Computed values

With r²SCAN+rVV10, we obtain for GeCl$_{4}$ on a free-standing MoS$_{2}$ monolayer (molecular adsorption, coverage 0.72 nm⁻²) a shortest nonbonded distance from Cl of the adsorbed species to S of the substrate surface of 3.63 Å and a largest change in d(Ge–Cl) from the free to the adsorbed molecule of 0.003 Å.